Simulation summary

r2SCAN meta-GGA predicts that Mo4P5 in I41md has a volume per atom of 14.8 Å^3/atom.

r2SCAN meta-GGA gives a triclinic Sn8Mg16Ge8AsN31(001) slab in P1 a surface energy per unit area of 1.61 J/m^2.

r2SCAN meta-GGA predicts that an orthorhombic NbKTeO6(011) slab in Ima2 has a surface energy per unit area of 0.92 J/m^2.

r2SCAN meta-GGA predicts that cubic CuZr27C26 in Fm-3m (spin-unpolarized) has a volume per atom of 13.3 Å^3/atom.

r²SCAN+rVV10 predicts that an orthorhombic SrFr2F4(101) slab in Pbam has a surface energy per unit area of 0.33 J/m^2.

r2SCAN meta-GGA predicts that an orthorhombic Sc7BaAs4S4(001) slab in Pmmm has a surface energy per unit area of 0.46 J/m^2.

r2SCAN meta-GGA gives a tetragonal PdRb2GeO4(110) slab in P42/m (remark: may be polar) a surface energy per unit area of 0.81 J/m^2.

r²SCAN+rVV10 gives HfGe8Si3Se24 in P1 a calculated VBM–CBM gap of 1.59 eV.

r2SCAN meta-GGA gives monoclinic HfMgCu2O4 in P2/m a volume per atom of 12.4 Å^3/atom.

r2SCAN meta-GGA gives orthorhombic CoNbSi in Pnma a bulk modulus B of 235 GPa.

HSE06 hybrid DFT gives triclinic Lu7CmMo12O48 in P1 a calculated VBM–CBM gap of 4.96 eV.

r²SCAN+U, at the ground state's structure gives rhombohedral Sr3B2O6 in R-3c an estimated depth of the Ce³⁺ 5d level below the conduction band edge of 1.04 eV.